Computed values

1. GeY₂Zn₃ (011) (Pmc2₁): r²SCAN adsorption energy of the undissociated N₂ molecule with the r²SCAN meta-GGA -0.47 eV